Calculated properties

1. YMo<sub>2</sub>SbO<sub>9</sub> in C2/c: DFT (r2SCAN) d<sub>NN</sub>(Mo–O) 1.73 Å, d<sub>NN</sub>(Sb–O) 1.99 Å, d<sub>NN</sub>(Y–O) 2.30 Å
2. AlV<sub>4</sub>S<sub>8</sub> in F-43m: DFT (r2SCAN) d<sub>NN</sub>(Al–S) 2.26 Å, d<sub>NN</sub>(V–S) 2.30 Å
3. CeHf<sub>7</sub>O<sub>16</sub> in P1: DFT (r2SCAN) d<sub>NN</sub>(Hf–O) 2.00 Å, d<sub>NN</sub>(Ce–O) 2.13 Å
4. Cu3AsS4 in Pmn21: DFT (r2SCAN) d<sub>NN</sub>(As–S) 2.24 Å, d<sub>NN</sub>(Cu–S) 2.27 Å
5. dolomite-type SrSn(BO3)2 in R-3: DFT (r2SCAN) d<sub>NN</sub>(B–O) 1.38 Å, d<sub>NN</sub>(Sn–O) 2.06 Å, d<sub>NN</sub>(Sr–O) 2.54 Å
6. monoclinic silicon monoarsenide in C2/m: r2SCAN+rVV10 NN Si–Si separation 2.33 Å, d<sub>NN</sub>(Si–As) 2.37 Å
7. ordered In<sub>0.25</sub>Al<sub>0.75</sub>N in Cm: DFT (r2SCAN) d<sub>NN</sub>(Al–N) 1.85 Å, d<sub>NN</sub>(In–N) 2.08 Å
8. Zr<sub>2</sub>MoO<sub>6</sub> in P-1: r2SCAN+U d<sub>NN</sub>(Mo–O) 2.01 Å, d<sub>NN</sub>(Zr–O) 2.08 Å
9. TaRuTe<sub>4</sub> in Pmn2<sub>1</sub>: r2SCAN+rVV10 d<sub>NN</sub>(Ru–Te) 2.66 Å, d<sub>NN</sub>(Ta–Te) 2.67 Å
10. ordered Hg<sub>0.125</sub>Cd<sub>0.875</sub>Te in F-43m: r2SCAN+rVV10 d<sub>NN</sub>(Cd–Te) 2.82 Å, d<sub>NN</sub>(Hg–Te) 2.83 Å
11. SnO2 in Pbcn: DFT (r2SCAN) d<sub>NN</sub>(Sn–O) 2.03 Å
12. RbTlZrS<sub>3</sub> in P2<sub>1</sub>/m: r2SCAN+rVV10 d<sub>NN</sub>(Zr–S) 2.43 Å, d<sub>NN</sub>(Tl–S) 2.90 Å, d<sub>NN</sub>(Rb–S) 3.18 Å
13. Ca<sub>2</sub>RhB in R3m: r2SCAN+rVV10 d<sub>NN</sub>(Rh–B) 2.12 Å, d<sub>NN</sub>(Ca–B) 2.96 Å, d<sub>NN</sub>(Ca–Rh) 2.96 Å
14. YbCd in Pm-3m: DFT (r2SCAN) d<sub>NN</sub>(Yb–Cd) 3.24 Å
15. PdRhSe<sub>4</sub> in P2/m: r2SCAN+rVV10 d<sub>NN</sub>(Rh–Se) 2.46 Å, d<sub>NN</sub>(Pd–Se) 2.50 Å
16. CaPdF<sub>4</sub> in I4/mcm: DFT (r2SCAN) d<sub>NN</sub>(Pd–F) 1.99 Å, d<sub>NN</sub>(Ca–F) 2.36 Å
17. MgAl10O16 in R3m: DFT (r2SCAN) d<sub>NN</sub>(Al–O) 1.75 Å, d<sub>NN</sub>(Mg–O) 1.92 Å
18. Rb2Mo2O5(C2O4)2·2H2O in P21/c: r2SCAN+rVV10 d<sub>NN</sub>(H–O) 0.98 Å, d<sub>NN</sub>(C–O) 1.22 Å, d<sub>NN</sub>(Mo–O) 1.70 Å, d<sub>NN</sub>(Rb–O) 2.79 Å
19. ZrTaTe<sub>4</sub> in C2/m: r2SCAN+rVV10 d<sub>NN</sub>(Ta–Te) 2.81 Å, d<sub>NN</sub>(Zr–Te) 2.88 Å
20. D0c Pt<sub>3</sub>Al: DFT (r2SCAN) d<sub>NN</sub>(Pt–Al) 2.55 Å
21. LaPtGa in Pnma: DFT (r2SCAN) d<sub>NN</sub>(Pt–Ga) 2.68 Å, d<sub>NN</sub>(La–Pt) 2.99 Å
22. RhBi<sub>2</sub> in C2/m: r2SCAN+rVV10 d<sub>NN</sub>(Rh–Bi) 2.73 Å
23. NpAl<sub>2</sub> in Fd-3m: DFT (r2SCAN) NN Al–Al separation 2.78 Å, d<sub>NN</sub>(Np–Al) 3.26 Å
24. α-Al2O3 in R-3c: DFT (r2SCAN) d<sub>NN</sub>(Al–O) 1.86 Å